With DFT-r2SCAN, we obtain for PbTe5O11 (C2/c) a hole effective mass along b of 2.3 m_e, a hole effective mass at 3 degrees from the crystallographic c direction of 4.0 m_e and a hole effective mass at 3° from the a* axis of 5.5 m_e.
With r2SCAN+U, we obtain for monoclinic lithium nickel silicate (Pc) a hole effective mass along b of 8.1 m_e, a hole effective mass at 16° from the a* axis of 8.9 m_e and a hole effective mass at 16 degrees from the crystallographic c direction of 14 m_e.
Calculations on rhombohedral ThHo₃Rb₃Te₈ (R-3m) with r2SCAN+rVV10 yield a valence-band hole effective mass within the ab plane of 0.45 m_e and a hole effective mass along the c axis of 6.8 m_e.
With r2SCAN+rVV10, we obtain for Y2Se2S (C2/m) a m* of holes at 2° from the normal to (001) of 1.2 m_e, a hole effective mass along b of 1.7 m_e and a hole effective mass at 2° from the a axis of 2.3 m_e.
With r2SCAN+rVV10, we obtain for monoclinic CeTl₃Cl₇ (Cm) a hole effective mass mh* at 12° to the [101] axis of 1.0 m_e, a [10−1] hole mass of 3.2 m_e and a hole effective mass along b of 4.5 m_e.
Calculations on orthorhombic Er₂SiO₄Se (Pbcm) with DFT-r2SCAN yield a hole effective mass along b of 0.32 m_e, a hole effective mass along the c axis of 16 m_e and an effective hole mass parallel to a of 19 m_e.
Calculations on tetragonal Rb₄PoSe (P4/mmm) with r2SCAN+rVV10 yield a valence-band hole effective mass within the ab plane of 4.4 m_e and a hole effective mass along the c axis of 20 m_e.
With r2SCAN+U, we obtain for monoclinic NaFeSe₂O₈ (C2/m) a hole effective mass along b of 2.1 m_e, a hole effective mass mh* at 19° to the [10−1] axis of 2.3 m_e and a hole effective mass mh* at 11° to the [101] axis of 30 m_e.
Calculations on trigonal Mg₂PbK₃Cl₉ (P-3m1) with r2SCAN+rVV10 yield a valence-band hole effective mass within the ab plane of 2.5 m_e and a hole effective mass along the c axis of 20 m_e.
With r2SCAN+rVV10, we obtain for triclinic AuS₂O₆F₂ (P-1) a hole effective mass mh* at 2° to the [1−10] axis of 7.2 m_e.
Calculations on tetragonal Bi₂NdO₄Br (P4/mmm) with DFT-r2SCAN yield a valence-band hole effective mass within the ab plane of 1.1 m_e and a hole effective mass along the c axis of 1.2 m_e.
With r2SCAN+rVV10, we obtain for C10H20O2 (P21) a hole effective mass along b of 19 m_e and a hole effective mass at 4° from the a axis of 21 m_e.
Calculations on Rb2GeS3 (C2/m) with r2SCAN+rVV10 yield a hole effective mass along b of 2.1 m_e, a m* of holes at 4° from the normal to (001) of 3.2 m_e and a hole effective mass at 4° from the a axis of 6.1 m_e.
With DFT-r2SCAN, we obtain for hexagonal InScO₃ (P6₃/mmc) a valence-band hole effective mass within the ab plane of 7.0 m_e and a hole effective mass along the c axis of 0.85 m_e.
With DFT-r2SCAN, we obtain for tetragonal lead tellurite (P4₁) a valence-band hole effective mass within the ab plane of 1.9 m_e and a hole effective mass along the c axis of 5.6 m_e.
Calculations on triclinic C₃H₄ON₂S (P-1) with r2SCAN+rVV10 yield a hole effective mass at 26° from the a* axis of 1.7 m_e, a hole effective mass mh* at 5° to the [1−10] axis of 4.2 m_e and a m* of holes at 7° from the normal to (001) of 15 m_e.
Calculations on orthorhombic NbAuCs₂S₄ (Fddd) with r2SCAN+rVV10 yield an effective hole mass parallel to a of 1.1 m_e, a hole effective mass along the c axis of 1.2 m_e and a hole effective mass along b of 3.8 m_e.
With r2SCAN+rVV10, we obtain for monoclinic C₆H₈Cl₃NO (P2₁/c) an effective hole mass parallel to a of 1.4 m_e and a hole effective mass along b of 7.1 m_e.
Calculations on TiAs2O7 (P21/c) with DFT-r2SCAN yield a m* of holes at 15° from the normal to (001) of 13 m_e, a hole effective mass at 15° from the a axis of 33 m_e and a hole effective mass along b of 38 m_e.
Calculations on Tl3Bi2PuTe6 (C2/m) with r2SCAN+rVV10 yield a m* of holes at 10° from the normal to (001) of 0.53 m_e, a hole effective mass at 10° from the a axis of 1.0 m_e and a hole effective mass along b of 1.1 m_e.
Calculations on rhombohedral IrInSe₃ (R-3) with DFT-r2SCAN yield a valence-band hole effective mass within the ab plane of 1.0 m_e and a hole effective mass along the c axis of 1.2 m_e.
Calculations on monoclinic Ba₂CsBr₅ (P2₁/c) with r2SCAN+rVV10 yield a hole effective mass at 10° from the a* axis of 4.6 m_e, a hole effective mass along b of 4.7 m_e and a hole effective mass at 10 degrees from the crystallographic c direction of 12 m_e.
With DFT-r2SCAN, we obtain for tetragonal InIr₂Ta₂Sb (I-42d) a valence-band hole effective mass within the ab plane of 0.39 m_e and a hole effective mass along the c axis of 1.3 m_e.
With DFT-r2SCAN, we obtain for Li3Sr2IrO6 (P-1) a hole effective mass mh* at 9° to the [11−1] axis of 11 m_e and a [1−11] hole mass of 14 m_e.